[LDA] Pbcn-phase HfO2 with Si and Ce substituting 3.12% and 3.12% of the cations, respectively, fully relaxed, single Hf30SiCeO64 SQS (remark: not checked against measurements): calculated band gap (counting any defect levels) = 2.3 eV
[PBEsol] Na/Y co-doped rocksalt ZnO with 25% Na and 25% Y on the cation sites, fully relaxed, single Zn24Na12Y12O48 SQS (remark: the same calculation in HSE06 missed its lab check): calculated band gap (counting any defect levels) = 2.1 eV
[HSE06 on r2SCAN+rVV10 geometries] polar orthorhombic (Pca21) ZrO2 with Y on 12.5% of the cation sites and compensating vacancies on 3.12% of the O sites, 0% biaxial strain relative to the polar phase's (111) plane, lowest-energy orientation for this phase, one Zr28Y4O62 SQS cell (remark: not checked against measurements): calculated band gap (counting any defect levels) = 5.0 eV
[HSE06] monoclinic Hf0.5Zr0.5O2 of space group P21/c doped with Ga (3.12% of cation sites) and Sc (3.12% of cation sites), compensated by vacancies on 1.56% of O sites, fully relaxed, single Hf15Zr15GaScO63 SQS (remark: not checked against measurements): calculated band gap (counting any defect levels) = 5.3 eV